DFT results

DFT-r2SCAN predicts that amorphous indium gallium zinc oxide (In:Ga:Zn = 2:1:1 in atomic ratio) with interstitial oxygen (at a site where it rests at charge 0 as a peroxide ion, with O bonded to In at 2.12 Å, In at 2.22 Å, and O bonded to Zn at 2.01 Å, In at 2.16 Å) (remark: a learned potential made the glass; not checked against measurements, and a related check on crystals missed; one site in one model) has a transition level above valence band (0/-2) of 1.03 eV.

DFT-HSE06 predicts that free-standing hexagonal BN monolayer with one B atom replaced by Sn (remark: such values missed their lab check) has a transition level above valence band (+1/0) of -0.35 eV, a transition level relative to the vacuum level (+1/0) of -6.92 eV, a transition level above valence band (0/-1) of 2.55 eV and a transition level relative to the vacuum level (0/-1) of -4.02 eV.

r²SCAN+rVV10 gives substitutional Si on the Mo site in freestanding 2H-MoS<sub>2</sub> monolayer (remark: such values missed their lab check) a transition level above valence band (+1/0) of -0.08 eV, a transition level below conduction band (+1/0) of 1.85 eV, a transition level relative to the vacuum level (+1/0) of -6.24 eV, a transition level above valence band (0/-1) of 1.05 eV, a transition level below conduction band (0/-1) of 0.72 eV and a transition level relative to the vacuum level (0/-1) of -5.11 eV.

HSE06 + a hydrogenic model with r²SCAN's band mass gives yttrium replacing tin (YSn) in alpha-tin monoxide (remark: an unsure finite-size correction; this method missed its lab check) a transition level above valence band (+1/0) of 0.33 eV and a transition level below conduction band (+1/0) of 0.01 eV.

DFT-HSE06 predicts that an interstitial tungsten atom (W<sub>i</sub>) in zinc blende gallium arsenide (remark: a lower state may be missing; spin-orbit coupling matters here, and is left out; less sure for a partly filled d or f shell; this method missed its lab check) has a transition level above valence band (+2/+1) of 0.46 eV, a transition level below conduction band (+2/+1) of 0.90 eV, a transition level above valence band (+1/0) of 0.91 eV and a transition level below conduction band (+1/0) of 0.45 eV.

DD-r²SCAN gives a substitutional cobalt dopant (CoSi) in silicon-I (in its lowest form at each charge) a transition level above valence band (-1/-2) of 0.97 eV, a pressure coefficient of the transition level's height above the valence band (-1/-2) of 10 meV/GPa and a pressure coefficient of the transition level's depth below the conduction band (-1/-2) of -27 meV/GPa. Measurements on Si (Fd-3m) find a defect level below the conduction band of 0.53 eV (for Co, acceptor, Co2- level).

DFT-r2SCAN gives a silicon-site vacancy complexed with fluorine replacing carbon (VSi–FC) in 4H-silicon carbide (P6<sub>3</sub>mc) (on the hexagonal site of C and the quasi-cubic site of Si, net spin 0 μB at charge -1 and 1 μB at charge -2, in a metastable form at charge -2) (remark: this method missed its lab check) a transition level above valence band (-1/-2) of 2.32 eV and a transition level below conduction band (-1/-2) of 0.29 eV.

r²SCAN+rVV10 + spin-orbit coupling gives isolated titanium adatom on an unsupported 2H-WS<sub>2</sub> monolayer (remark: such values missed their lab check) a transition level above valence band (+2/+1) of -0.27 eV, a transition level below conduction band (+2/+1) of 1.98 eV and a transition level relative to the vacuum level (+2/+1) of -5.99 eV.

DFT-HSE06 predicts that Bi adatom on freestanding monolayer 1T-SnS<sub>2</sub> (remark: a shallow level, mostly set by the cell's size; depends on the cell's size; such values missed their lab check) has a transition level above valence band (+1/0) of 2.05 eV, a transition level below conduction band (+1/0) of 0.47 eV and a transition level relative to the vacuum level (+1/0) of -5.39 eV.

dielectric-dependent range-separated hybrid r²SCAN predicts that In_Bi point defect in suspended monolayer BiOCl (remark: such values missed their lab check) has a transition level above valence band (0/-2) of 3.98 eV, a transition level below conduction band (0/-2) of 0.95 eV and a transition level relative to the vacuum level (0/-2) of -4.83 eV.

DD-r²SCAN predicts that bromine replacing oxygen (BrO) in m-hafnium oxide (on the O site with 3 Hf neighbours at a mean 2.08 Å, net spin 1 μB at charge 0 and 0 μB at charge -1) has a transition level above valence band (0/-1) of 6.08 eV and a transition level below conduction band (0/-1) of 0.50 eV.

DFT-HSE06 predicts that isolated titanium adatom on an unsupported 2H-WTe<sub>2</sub> monolayer (remark: the same atoms are lower as another defect; such values missed their lab check) has a transition level above valence band (+1/0) of 0.22 eV, a transition level below conduction band (+1/0) of 1.31 eV and a transition level relative to the vacuum level (+1/0) of -4.78 eV.

DFT-HSE06 predicts that Sb on Al's site in α-Al2O3 (R-3c) (net spin 0 μB at charge +2 and 1 μB at charge +1) (remark: one charge is never the lowest (negative U)) has a transition level above valence band (+2/+1) of 4.36 eV and a transition level below conduction band (+2/+1) of 3.75 eV.

G₀W₀@r²SCAN + r²SCAN relaxation energies gives tungsten replacing aluminum (WAl) in YAl<sub>3</sub>N<sub>4</sub> (Cm) (an ordered alloy, on the 2a site with 4 N neighbours at a mean 1.96 Å) (remark: not converged with the cell's size; spin-orbit coupling matters here, and is left out; less sure for a partly filled d or f shell; a charge may not be stable; the host's gap may be too narrow; not checked against measurements) a transition level above valence band (+1/0) of 2.92 eV.

HSE06 + a hydrogenic model with r²SCAN's band mass predicts that interstitial H in bixbyite In2O3 (Ia-3) (remark: a lower state may be missing; the host's gap may be too narrow) has a transition level above valence band (+1/0) of 2.58 eV and a transition level below conduction band (+1/0) of 0.03 eV.

r²SCAN+rVV10 + spin-orbit coupling predicts that a single fluorine atom adsorbed on a suspended GaS monolayer (remark: the same atoms are lower as another defect; such values missed their lab check) has a transition level above valence band (+1/0) of 1.06 eV, a transition level below conduction band (+1/0) of 1.74 eV, a transition level relative to the vacuum level (+1/0) of -5.43 eV, a transition level above valence band (0/-1) of 1.64 eV, a transition level below conduction band (0/-1) of 1.16 eV and a transition level relative to the vacuum level (0/-1) of -4.85 eV.